Relaxed structures from a DFT study of Si substituting for Al at the coincidence interface of Al-terminated θ-CuAl2(001) with Ta-terminated WC-type TaN(0001)

They can include metastable forms and reference structures, such as a clean host or a free molecule. Learned potentials proposed many of the starting structures, and made any amorphous part.

A periodic cell (Al61Cu31N45SiTa60), relaxed in r2SCAN with the first 48 atoms held:
198
Lattice="6.0007 6.0007 0 -12.0015 6.0007 0 -0.9272 -0.064 23.9931" pbc="T T T"
Cu -1.676 2.666 0.045
Cu 0.016 4.354 0.049
Al -8.408 5.082 0.227
Al -3.831 6.52 0.214
Al -1 6.489 0.239
Al 1.745 6.916 0.224
Al -7.107 9.763 0.186
Al -3.812 3.678 0.258
Al -6.543 7.135 0.324
Al -4.467 9.224 0.326
Al 0.644 2.031 0.43
Al 2.367 4.183 0.426
Al 4.484 6.301 0.42
Al -0.233 8.9 1.346
N -9.531 5.256 20.32
N -7.523 7.259 20.347
N -5.535 9.249 20.348
N -1.137 2.862 20.418
N -3.934 3.651 20.368
N -6.737 4.447 20.389
N 0.883 4.844 20.41
N -1.928 5.659 20.368
N -12.331 6.046 20.366
N -4.745 6.469 20.356
N 2.879 6.842 20.411
N 0.071 7.654 20.395
N -10.321 8.055 20.365
N -2.721 8.462 20.39
N -8.333 10.058 20.376
Ta -4.314 2.047 21.843
Ta -5.137 4.861 21.806
Ta -7.973 5.676 21.791
Ta -0.339 6.023 21.839
Ta -10.721 6.429 21.774
Ta -3.154 6.846 21.805
Ta -8.712 8.436 21.81
Ta -3.969 9.682 21.793
Ta -6.727 10.421 21.815
Ta -1.525 1.22 21.89
Ta 0.488 3.234 21.888
Ta -2.366 4.076 21.852
Ta 2.478 5.23 21.939
Ta -5.948 7.657 21.87
Ta -1.124 8.832 21.93
Cu -6.841 4.748 23.86
Cu -3.059 8.53 23.858
Cu -11.805 5.641 23.961
Cu -9.945 7.494 23.956
Cu -8.24 8.471 1.949
Cu -5.797 10.915 1.942
Cu -2.872 2.036 1.957
Cu 0.591 5.53 2.014
Cu -5.374 5.366 2.059
Cu -2.615 8.127 2.103
Al -1.373 4.018 2.44
Al -9.702 6.377 2.527
Al -0.593 1.228 2.998
Al 1.44 3.26 3.045
Al -4.602 3.234 3.344
Al -7.735 4.431 3.264
Al 4.282 4.403 3.283
Al -3.306 6.085 3.317
Al -6.466 7.315 3.282
Al -4.521 9.261 3.298
Al 2.456 6.222 3.396
Al -0.538 7.301 3.429
Cu -2.496 2.346 4.305
Cu -8.614 8.156 4.275
Cu -5.521 11.34 4.287
Cu 0.381 5.217 4.417
Cu -5.571 5.301 4.43
Cu -2.562 8.275 4.511
Al -3.461 4.367 5.448
Al -6.601 9.289 5.403
Al 4.398 6.308 5.534
Al -10.639 7.327 5.494
Al -6.529 3.252 5.595
Al 2.467 4.289 5.557
Al -7.665 6.124 5.629
Al 1.36 7.305 5.624
Al -4.636 7.406 5.587
Al -0.491 3.25 5.651
Al -1.603 6.243 5.753
Al -3.595 10.265 5.757
Cu -2.596 2.382 6.691
Cu -8.577 8.213 6.679
Cu -5.626 11.373 6.723
Cu -5.415 5.288 6.794
Cu 0.473 5.279 6.898
Cu -2.513 8.309 6.989
Cu -5.382 9.019 7.48
Al -7.705 10.28 7.838
Al 1.469 3.207 7.927
Al -0.611 1.307 8.047
Al -5.029 2.761 7.967
Al -7.424 4.345 8.001
Al -3.017 4.702 8.027
Al -9.601 6.251 8.016
Al 2.489 6.266 7.987
Al -6.764 7.06 8.147
Al -0.999 6.71 8.395
Al -4.038 7.187 8.488
Cu -0.732 3.958 8.649
Cu -3.586 9.75 8.916
Cu -2.709 2.384 9.001
Cu -5.278 5.027 9.138
Cu -8.648 8.302 9.127
Cu -5.701 11.11 9.098
Al 1.64 2.062 10.822
Al -1.176 2.84 10.843
Al -3.937 3.62 10.812
Al 3.711 4.108 10.762
Al -6.861 4.415 10.844
Al 0.793 4.813 10.77
Al -9.581 5.285 10.841
Al -1.898 5.619 10.8
Al 2.783 6.864 10.806
Al 0.009 7.637 10.817
Al -2.716 8.384 10.847
Al -5.449 9.218 10.773
Al -4.734 6.489 10.943
Al -7.473 7.184 10.865
Si -0.297 0.134 11.047
Ta -1.534 1.241 13.115
Ta -4.343 2.044 13.105
Ta 0.482 3.239 13.109
Ta -2.328 4.046 13.104
Ta -5.128 4.838 13.144
Ta 2.475 5.238 13.089
Ta -7.923 5.645 13.101
Ta -0.321 6.034 13.123
Ta -10.705 6.443 13.127
Ta -3.114 6.834 13.134
Ta -5.926 7.66 13.109
Ta -8.719 8.454 13.127
Ta -1.125 8.835 13.119
Ta -3.915 9.64 13.144
Ta -6.713 10.442 13.11
N -1.136 2.852 14.582
N -3.936 3.649 14.586
N -6.737 4.45 14.588
N 0.874 4.847 14.576
N -9.529 5.255 14.588
N -1.927 5.651 14.591
N -12.333 6.057 14.578
N -4.734 6.455 14.591
N 2.863 6.85 14.578
N -7.529 7.256 14.581
N 0.064 7.65 14.589
N -10.331 8.063 14.586
N -2.727 8.45 14.592
N -5.531 9.259 14.588
N -8.336 10.061 14.576
Ta -1.531 1.251 16.029
Ta -4.329 2.046 16.029
Ta 0.471 3.251 16.028
Ta -2.328 4.046 16.029
Ta -5.128 4.846 16.028
Ta 2.471 5.25 16.026
Ta -7.927 5.65 16.02
Ta -0.326 6.046 16.032
Ta -10.73 6.454 16.023
Ta -3.126 6.846 16.03
Ta -5.927 7.65 16.022
Ta -8.728 8.453 16.021
Ta -1.126 8.847 16.033
Ta -3.927 9.649 16.023
Ta -6.73 10.454 16.02
N -1.132 2.852 17.49
N -3.93 3.648 17.484
N -6.731 4.448 17.48
N 0.872 4.851 17.491
N -9.531 5.254 17.466
N -1.928 5.65 17.485
N -12.338 6.057 17.474
N -4.731 6.453 17.478
N 2.87 6.851 17.491
N -7.53 7.255 17.47
N 0.071 7.65 17.49
N -10.335 8.06 17.475
N -2.726 8.451 17.482
N -5.533 9.254 17.471
N -8.335 10.059 17.477
Ta -4.329 2.046 18.946
Ta -2.327 4.049 18.942
Ta -5.129 4.848 18.93
Ta -7.926 5.648 18.915
Ta -0.324 6.05 18.946
Ta -10.732 6.454 18.913
Ta -3.126 6.851 18.93
Ta -5.928 7.652 18.924
Ta -8.729 8.454 18.923
Ta -3.925 9.649 18.917
Ta -6.731 10.452 18.924
Ta -1.53 1.252 18.953
Ta 0.471 3.251 18.953
Ta 2.472 5.251 18.955
Ta -1.126 8.849 18.953

A periodic cell (Al61Cu31N45SiTa60), relaxed in r2SCAN with the first 48 atoms held:
198
Lattice="6.0007 6.0007 0 -12.0015 6.0007 0 -0.9272 -0.064 23.9931" pbc="T T T"
Cu -1.676 2.666 0.045
Cu 0.016 4.354 0.049
Al -8.408 5.082 0.227
Al -3.831 6.52 0.214
Al -1 6.489 0.239
Al 1.745 6.916 0.224
Al -7.107 9.763 0.186
Al -3.812 3.678 0.258
Al -6.543 7.135 0.324
Al -4.467 9.224 0.326
Al 0.644 2.031 0.43
Al 2.367 4.183 0.426
Al 4.484 6.301 0.42
Al -0.233 8.9 1.346
N -9.531 5.256 20.32
N -7.523 7.259 20.347
N -5.535 9.249 20.348
N -1.137 2.862 20.418
N -3.934 3.651 20.368
N -6.737 4.447 20.389
N 0.883 4.844 20.41
N -1.928 5.659 20.368
N -12.331 6.046 20.366
N -4.745 6.469 20.356
N 2.879 6.842 20.411
N 0.071 7.654 20.395
N -10.321 8.055 20.365
N -2.721 8.462 20.39
N -8.333 10.058 20.376
Ta -4.314 2.047 21.843
Ta -5.137 4.861 21.806
Ta -7.973 5.676 21.791
Ta -0.339 6.023 21.839
Ta -10.721 6.429 21.774
Ta -3.154 6.846 21.805
Ta -8.712 8.436 21.81
Ta -3.969 9.682 21.793
Ta -6.727 10.421 21.815
Ta -1.525 1.22 21.89
Ta 0.488 3.234 21.888
Ta -2.366 4.076 21.852
Ta 2.478 5.23 21.939
Ta -5.948 7.657 21.87
Ta -1.124 8.832 21.93
Cu -6.841 4.748 23.86
Cu -3.059 8.53 23.858
Cu -11.805 5.641 23.961
Cu -9.945 7.494 23.956
Cu -8.218 8.468 1.948
Cu -5.789 10.9 1.934
Cu -2.864 2.041 1.969
Cu 0.617 5.522 2.017
Cu -5.362 5.348 2.071
Cu -2.594 8.102 2.102
Al -1.351 4.018 2.446
Al -9.682 6.371 2.523
Al -0.58 1.224 2.988
Al 1.462 3.257 3.053
Al -7.698 4.428 3.273
Al -3.287 6.074 3.331
Al -6.435 7.308 3.286
Al -4.491 9.251 3.287
Al -7.698 10.399 3.294
Al -4.593 3.23 3.37
Al 2.472 6.227 3.416
Al -0.516 7.288 3.43
Cu -2.468 2.35 4.324
Cu -8.577 8.161 4.271
Cu -5.488 11.335 4.259
Cu 0.405 5.219 4.43
Cu -5.541 5.298 4.464
Cu -2.522 8.274 4.513
Al -6.552 9.268 5.414
Al -3.428 4.372 5.478
Al 4.432 6.309 5.536
Al -10.61 7.334 5.461
Al -6.489 3.247 5.627
Al 2.495 4.296 5.566
Al -7.627 6.134 5.637
Al -4.588 7.389 5.59
Al -0.454 3.256 5.669
Al 1.394 7.304 5.66
Al -3.552 10.26 5.73
Al -1.568 6.249 5.77
Cu -2.546 2.384 6.713
Cu -8.561 8.228 6.667
Cu -5.585 11.369 6.662
Cu -5.352 5.292 6.861
Cu 0.505 5.284 6.923
Cu -2.495 8.311 7.002
Cu -5.234 9.011 7.454
Al 1.49 3.196 7.922
Al -7.615 10.249 7.872
Al -7.362 4.37 8.004
Al -9.524 6.231 7.952
Al 2.553 6.23 7.978
Al -0.573 1.242 8.097
Al -5.018 2.753 8.053
Al -3.016 4.684 8.075
Al -6.725 7.125 8.1
Al -1.008 6.703 8.416
Cu -0.721 3.93 8.63
Al -3.986 7.191 8.588
Cu -2.684 2.345 9.01
Cu -3.469 9.719 8.97
Cu -5.52 11.063 8.992
Cu -8.626 8.287 9.118
Cu -5.258 5.117 9.26
Al 1.646 2.055 10.816
Al -3.912 3.589 10.804
Al -6.95 4.374 10.816
Al 0.79 4.813 10.766
Al -9.613 5.327 10.845
Al -1.892 5.591 10.796
Al 2.789 6.848 10.82
Al -7.456 7.144 10.844
Al 0.007 7.64 10.816
Al -5.472 9.288 10.778
Al -8.317 10.058 10.784
Al -0.377 0.126 10.909
Al -1.166 2.846 10.852
Al -2.721 8.338 10.866
Si -4.722 6.575 11.016
Ta -1.543 1.243 13.127
Ta -4.352 2.043 13.107
Ta 0.477 3.235 13.103
Ta -2.332 4.045 13.109
Ta -5.137 4.843 13.104
Ta 2.467 5.237 13.09
Ta -7.931 5.639 13.102
Ta -0.329 6.033 13.124
Ta -10.724 6.443 13.124
Ta -3.126 6.827 13.127
Ta -5.935 7.658 13.101
Ta -8.725 8.446 13.131
Ta -1.133 8.831 13.115
Ta -3.921 9.639 13.139
Ta -6.727 10.441 13.113
N -1.14 2.853 14.584
N -3.946 3.652 14.576
N -6.739 4.449 14.578
N 0.868 4.847 14.577
N -9.537 5.253 14.581
N -1.932 5.651 14.591
N -12.342 6.054 14.584
N -4.742 6.451 14.578
N 2.854 6.849 14.582
N -7.534 7.254 14.578
N 0.058 7.647 14.59
N -10.336 8.06 14.585
N -2.733 8.446 14.59
N -5.538 9.258 14.584
N -8.344 10.058 14.579
Ta -1.536 1.25 16.03
Ta -4.334 2.046 16.028
Ta 0.466 3.25 16.028
Ta -2.333 4.046 16.027
Ta -5.133 4.845 16.019
Ta 2.466 5.25 16.028
Ta -7.931 5.648 16.016
Ta -0.331 6.046 16.032
Ta -10.735 6.452 16.02
Ta -3.13 6.846 16.028
Ta -5.932 7.649 16.019
Ta -8.733 8.452 16.02
Ta -1.13 8.845 16.03
Ta -3.932 9.648 16.02
Ta -6.735 10.453 16.02
N -1.135 2.852 17.49
N -3.934 3.648 17.482
N -6.733 4.447 17.476
N 0.868 4.851 17.492
N -9.534 5.252 17.464
N -1.932 5.65 17.484
N -12.341 6.056 17.475
N -4.735 6.451 17.473
N 2.866 6.851 17.492
N -7.533 7.253 17.467
N 0.068 7.65 17.489
N -10.338 8.059 17.475
N -2.729 8.45 17.479
N -5.535 9.253 17.469
N -8.339 10.058 17.478
Ta -4.33 2.046 18.945
Ta -2.33 4.049 18.941
Ta -5.131 4.848 18.928
Ta -7.928 5.648 18.914
Ta -0.326 6.05 18.946
Ta -10.733 6.453 18.912
Ta -3.128 6.851 18.929
Ta -5.93 7.651 18.922
Ta -8.73 8.453 18.923
Ta -3.927 9.649 18.915
Ta -6.732 10.452 18.924
Ta -1.531 1.252 18.954
Ta 0.469 3.251 18.953
Ta 2.47 5.25 18.956
Ta -1.128 8.849 18.951

A periodic cell (Al61Cu31N45SiTa60), relaxed in r2SCAN with the first 48 atoms held:
198
Lattice="6.0007 6.0007 0 -12.0015 6.0007 0 -0.9272 -0.064 23.9931" pbc="T T T"
Cu -1.676 2.666 0.045
Cu 0.016 4.354 0.049
Al -8.408 5.082 0.227
Al -3.831 6.52 0.214
Al -1 6.489 0.239
Al 1.745 6.916 0.224
Al -7.107 9.763 0.186
Al -3.812 3.678 0.258
Al -6.543 7.135 0.324
Al -4.467 9.224 0.326
Al 0.644 2.031 0.43
Al 2.367 4.183 0.426
Al 4.484 6.301 0.42
Al -0.233 8.9 1.346
N -9.531 5.256 20.32
N -7.523 7.259 20.347
N -5.535 9.249 20.348
N -1.137 2.862 20.418
N -3.934 3.651 20.368
N -6.737 4.447 20.389
N 0.883 4.844 20.41
N -1.928 5.659 20.368
N -12.331 6.046 20.366
N -4.745 6.469 20.356
N 2.879 6.842 20.411
N 0.071 7.654 20.395
N -10.321 8.055 20.365
N -2.721 8.462 20.39
N -8.333 10.058 20.376
Ta -4.314 2.047 21.843
Ta -5.137 4.861 21.806
Ta -7.973 5.676 21.791
Ta -0.339 6.023 21.839
Ta -10.721 6.429 21.774
Ta -3.154 6.846 21.805
Ta -8.712 8.436 21.81
Ta -3.969 9.682 21.793
Ta -6.727 10.421 21.815
Ta -1.525 1.22 21.89
Ta 0.488 3.234 21.888
Ta -2.366 4.076 21.852
Ta 2.478 5.23 21.939
Ta -5.948 7.657 21.87
Ta -1.124 8.832 21.93
Cu -6.841 4.748 23.86
Cu -3.059 8.53 23.858
Cu -11.805 5.641 23.961
Cu -9.945 7.494 23.956
Cu -8.201 8.457 1.95
Cu -5.772 10.883 1.931
Cu -2.841 2.022 1.964
Cu 0.637 5.508 2.012
Cu -5.333 5.335 2.062
Cu -2.57 8.076 2.098
Al -1.323 3.996 2.444
Al -9.665 6.363 2.522
Al -0.552 1.203 2.985
Al 1.492 3.241 3.061
Al -4.558 3.215 3.347
Al -7.686 4.427 3.27
Al -3.259 6.055 3.322
Al -6.398 7.301 3.275
Al -4.459 9.24 3.281
Al -7.66 10.376 3.306
Al 2.508 6.199 3.397
Al -0.482 7.273 3.419
Cu -2.437 2.322 4.315
Cu -8.528 8.151 4.277
Cu -5.453 11.322 4.253
Cu 0.443 5.207 4.418
Cu -5.511 5.281 4.44
Cu -2.488 8.255 4.503
Al -10.56 7.319 5.445
Al -6.498 9.261 5.437
Al -3.39 4.347 5.456
Al 4.478 6.291 5.536
Al -6.444 3.221 5.595
Al -0.415 3.233 5.634
Al 2.541 4.288 5.566
Al -7.576 6.128 5.642
Al 1.444 7.276 5.646
Al -4.543 7.368 5.593
Al -1.528 6.22 5.744
Al -3.509 10.253 5.706
Cu -2.498 2.366 6.705
Cu -8.506 8.221 6.666
Cu -5.532 11.362 6.66
Cu -5.319 5.274 6.813
Cu 0.551 5.248 6.912
Cu -2.435 8.295 6.981
Cu -5.126 9.01 7.47
Al 1.512 3.14 7.879
Al -7.35 4.354 7.944
Al -9.458 6.205 7.93
Al -7.524 10.217 7.913
Al -5.013 2.702 8.02
Al 2.605 6.191 7.968
Al -0.556 1.188 8.113
Al -2.986 4.635 8.062
Al -6.649 7.113 8.153
Al -0.956 6.632 8.394
Al -3.893 7.133 8.517
Cu -0.697 3.855 8.587
Cu -2.686 2.322 9.005
Cu -5.394 11.039 8.992
Cu -8.611 8.276 9.104
Cu -3.351 9.598 9.102
Cu -5.253 5.018 9.171
Al 1.644 2.067 10.817
Al -1.181 2.853 10.846
Al -3.938 3.597 10.8
Al -6.98 4.388 10.781
Al 0.774 4.816 10.771
Al -9.619 5.365 10.839
Al -1.929 5.638 10.799
Al 2.78 6.844 10.819
Al -0.008 7.627 10.806
Al -5.508 9.294 10.783
Al -8.336 10.047 10.798
Al -0.374 0.101 10.89
Al -4.777 6.535 10.937
Al -7.482 7.2 10.877
Si -2.748 8.359 11.02
Ta -1.55 1.246 13.122
Ta -4.359 2.043 13.104
Ta 0.465 3.24 13.103
Ta -2.344 4.055 13.102
Ta -5.146 4.838 13.12
Ta 2.459 5.239 13.094
Ta -7.935 5.643 13.1
Ta -0.337 6.035 13.131
Ta -10.734 6.449 13.123
Ta -3.134 6.833 13.139
Ta -5.94 7.662 13.115
Ta -8.736 8.45 13.143
Ta -1.135 8.836 13.117
Ta -3.931 9.646 13.138
Ta -6.735 10.447 13.114
N -1.148 2.856 14.582
N -3.95 3.652 14.579
N -6.747 4.45 14.582
N 0.861 4.849 14.578
N -9.542 5.259 14.583
N -1.939 5.653 14.594
N -12.348 6.058 14.585
N -4.747 6.452 14.587
N 2.849 6.852 14.581
N -7.54 7.256 14.582
N 0.053 7.648 14.592
N -10.346 8.063 14.589
N -2.739 8.452 14.589
N -5.545 9.264 14.588
N -8.351 10.062 14.583
Ta -1.541 1.252 16.03
Ta -4.338 2.047 16.029
Ta 0.46 3.252 16.029
Ta -2.338 4.047 16.028
Ta -5.137 4.846 16.023
Ta 2.461 5.252 16.029
Ta -7.936 5.651 16.018
Ta -0.335 6.047 16.034
Ta -10.74 6.455 16.022
Ta -3.135 6.848 16.032
Ta -5.936 7.651 16.022
Ta -8.739 8.454 16.024
Ta -1.135 8.847 16.032
Ta -3.936 9.652 16.021
Ta -6.74 10.456 16.023
N -1.139 2.853 17.491
N -3.937 3.649 17.483
N -6.737 4.448 17.478
N 0.864 4.852 17.493
N -9.537 5.254 17.465
N -1.935 5.651 17.486
N -12.344 6.058 17.476
N -4.738 6.452 17.476
N 2.863 6.852 17.492
N -7.536 7.254 17.469
N 0.064 7.651 17.49
N -10.342 8.06 17.476
N -2.732 8.453 17.48
N -5.539 9.255 17.471
N -8.342 10.059 17.479
Ta -4.332 2.047 18.946
Ta -2.331 4.049 18.942
Ta -5.133 4.848 18.929
Ta -7.929 5.649 18.914
Ta -0.328 6.05 18.947
Ta -10.735 6.454 18.913
Ta -3.129 6.851 18.93
Ta -5.931 7.652 18.923
Ta -8.732 8.454 18.924
Ta -3.929 9.65 18.916
Ta -6.734 10.453 18.925
Ta -1.533 1.252 18.954
Ta 0.467 3.252 18.953
Ta 2.468 5.251 18.956
Ta -1.129 8.85 18.952

A periodic cell (Al61Cu31N45SiTa60), relaxed in r2SCAN with the first 48 atoms held:
198
Lattice="6.0007 6.0007 0 -12.0015 6.0007 0 -0.9272 -0.064 23.9931" pbc="T T T"
Cu -1.676 2.666 0.045
Cu 0.016 4.354 0.049
Al -8.408 5.082 0.227
Al -3.831 6.52 0.214
Al -1 6.489 0.239
Al 1.745 6.916 0.224
Al -7.107 9.763 0.186
Al -3.812 3.678 0.258
Al -6.543 7.135 0.324
Al -4.467 9.224 0.326
Al 0.644 2.031 0.43
Al 2.367 4.183 0.426
Al 4.484 6.301 0.42
Al -0.233 8.9 1.346
N -9.531 5.256 20.32
N -7.523 7.259 20.347
N -5.535 9.249 20.348
N -1.137 2.862 20.418
N -3.934 3.651 20.368
N -6.737 4.447 20.389
N 0.883 4.844 20.41
N -1.928 5.659 20.368
N -12.331 6.046 20.366
N -4.745 6.469 20.356
N 2.879 6.842 20.411
N 0.071 7.654 20.395
N -10.321 8.055 20.365
N -2.721 8.462 20.39
N -8.333 10.058 20.376
Ta -4.314 2.047 21.843
Ta -5.137 4.861 21.806
Ta -7.973 5.676 21.791
Ta -0.339 6.023 21.839
Ta -10.721 6.429 21.774
Ta -3.154 6.846 21.805
Ta -8.712 8.436 21.81
Ta -3.969 9.682 21.793
Ta -6.727 10.421 21.815
Ta -1.525 1.22 21.89
Ta 0.488 3.234 21.888
Ta -2.366 4.076 21.852
Ta 2.478 5.23 21.939
Ta -5.948 7.657 21.87
Ta -1.124 8.832 21.93
Cu -6.841 4.748 23.86
Cu -3.059 8.53 23.858
Cu -11.805 5.641 23.961
Cu -9.945 7.494 23.956
Cu -8.225 8.471 1.945
Cu -5.776 10.9 1.935
Cu -2.854 2.029 1.957
Cu 0.612 5.525 2.014
Cu -5.34 5.366 2.052
Cu -2.586 8.113 2.106
Al -1.354 4.018 2.432
Al -9.674 6.375 2.529
Al -0.563 1.225 2.982
Al 1.468 3.26 3.052
Al -4.567 3.241 3.33
Al -7.701 4.43 3.267
Al -3.26 6.07 3.322
Al -6.427 7.323 3.266
Al -4.476 9.256 3.295
Al -7.685 10.397 3.282
Al 2.488 6.211 3.39
Al -0.504 7.295 3.43
Cu -2.451 2.343 4.301
Cu -8.562 8.162 4.27
Cu -5.474 11.344 4.26
Cu 0.42 5.228 4.426
Cu -5.524 5.313 4.42
Cu -2.51 8.259 4.521
Al -6.541 9.286 5.396
Al -3.43 4.347 5.457
Al 4.443 6.299 5.529
Al -10.581 7.331 5.467
Al -6.47 3.257 5.57
Al -0.433 3.251 5.63
Al 2.51 4.292 5.558
Al -7.614 6.127 5.627
Al 1.418 7.299 5.613
Al -4.575 7.4 5.588
Al -1.557 6.226 5.789
Al -3.533 10.246 5.752
Cu -2.512 2.366 6.69
Cu -8.517 8.228 6.667
Cu -5.57 11.375 6.666
Cu -5.372 5.307 6.786
Cu 0.532 5.271 6.911
Cu -2.415 8.29 7.011
Cu -5.295 9.013 7.456
Al -4.898 2.852 7.847
Al 1.472 3.148 7.881
Al -7.637 10.295 7.869
Al -7.324 4.32 8
Al -2.896 4.78 7.994
Al -9.493 6.223 7.954
Al 2.517 6.3 7.999
Al -0.595 1.241 8.112
Al -6.707 7.076 8.159
Al -0.794 6.784 8.478
Al -3.983 7.194 8.502
Cu -0.659 4.038 8.729
Cu -3.466 9.705 8.92
Cu -2.681 2.436 9.002
Cu -5.51 11.064 8.996
Cu -5.203 5.022 9.136
Cu -8.626 8.309 9.1
Al 1.647 2.049 10.81
Al -3.963 3.593 10.808
Al -6.856 4.418 10.818
Al 0.801 4.821 10.777
Al -9.592 5.29 10.836
Al -1.911 5.601 10.796
Al 2.778 6.873 10.793
Al -5.481 9.267 10.78
Al -8.316 10.063 10.785
Al -0.377 0.13 10.91
Al -1.177 2.854 10.862
Al -4.747 6.508 10.941
Al -7.487 7.195 10.867
Al -2.719 8.37 10.863
Si -0.043 7.573 10.988
Ta -1.55 1.244 13.125
Ta -4.357 2.035 13.11
Ta 0.471 3.234 13.104
Ta -2.341 4.044 13.11
Ta -5.135 4.835 13.14
Ta 2.463 5.238 13.091
Ta -7.928 5.641 13.095
Ta -0.336 6.026 13.136
Ta -10.723 6.441 13.122
Ta -3.123 6.828 13.141
Ta -5.93 7.656 13.107
Ta -8.729 8.447 13.138
Ta -1.134 8.836 13.124
Ta -3.922 9.639 13.137
Ta -6.729 10.442 13.114
N -1.143 2.851 14.587
N -3.946 3.644 14.587
N -6.743 4.448 14.588
N 0.868 4.843 14.581
N -9.536 5.255 14.582
N -1.937 5.647 14.6
N -12.343 6.055 14.582
N -4.739 6.453 14.589
N 2.85 6.848 14.583
N -7.536 7.253 14.58
N 0.055 7.646 14.594
N -10.34 8.059 14.587
N -2.734 8.447 14.595
N -5.539 9.259 14.585
N -8.345 10.059 14.58
Ta -1.537 1.248 16.032
Ta -4.336 2.044 16.033
Ta 0.465 3.248 16.03
Ta -2.334 4.043 16.032
Ta -5.133 4.845 16.028
Ta 2.465 5.248 16.029
Ta -7.933 5.649 16.018
Ta -0.333 6.044 16.038
Ta -10.737 6.452 16.02
Ta -3.132 6.845 16.033
Ta -5.933 7.649 16.021
Ta -8.734 8.451 16.022
Ta -1.132 8.845 16.035
Ta -3.932 9.649 16.021
Ta -6.736 10.453 16.02
N -1.136 2.85 17.492
N -3.935 3.647 17.486
N -6.735 4.447 17.48
N 0.867 4.849 17.494
N -9.535 5.253 17.465
N -1.932 5.648 17.488
N -12.341 6.056 17.476
N -4.736 6.451 17.478
N 2.865 6.849 17.493
N -7.534 7.253 17.469
N 0.066 7.649 17.492
N -10.339 8.058 17.476
N -2.73 8.451 17.482
N -5.536 9.253 17.47
N -8.339 10.057 17.478
Ta -4.331 2.045 18.948
Ta -2.33 4.048 18.943
Ta -5.131 4.847 18.931
Ta -7.928 5.648 18.915
Ta -0.327 6.049 18.948
Ta -10.733 6.453 18.913
Ta -3.128 6.85 18.931
Ta -5.93 7.651 18.923
Ta -8.731 8.453 18.923
Ta -3.928 9.649 18.916
Ta -6.733 10.452 18.924
Ta -1.532 1.251 18.954
Ta 0.468 3.25 18.954
Ta 2.47 5.25 18.957
Ta -1.128 8.849 18.954
